Compound; Symmetry; Theory; Result
NaMgFe(SO4)3; No. 148; r2SCAN+U; "V_zz at the Mg nucleus -0.045 ×10²¹ V/m²; EFG asymmetry (Mg) 0.00; unsigned quadrupole coupling constant (QCC) of Mg 0.216 MHz; highest Mg NQR frequency 0.065 MHz; V_zz at the Fe nucleus 0.71 ×10²¹ V/m²; EFG asymmetry (Fe) 0.00"
Rb2HgTeO4; No. 82; r2SCAN+rVV10; "V_zz at the Te nucleus -1.93 ×10²¹ V/m²; EFG asymmetry (Te) 0.00; V_zz at the O nucleus 14.3 ×10²¹ V/m²; EFG asymmetry (O) 0.04; unsigned quadrupole coupling constant (QCC) of O 8.87 MHz; highest O NQR frequency 2.66 MHz"